Calculated properties

* (0001)-oriented crystalline SiO₂ (α-quartz) with 9.7 geminal surface hydroxyls per nm², S atom (bonded to O and Si of the surface) of reacted atomic S (turned into HOS (with OH from the slab, on Si)), coverage 0.70 per nm²: HSE06 ΔSCF on r2SCAN+rVV10 geometries (remark: not checked against measurements; other products may be lower) EB(S 2p3/2) − EB(S 2p3/2 of S bonded to 2 H in gas-phase H₂S) -0.57 eV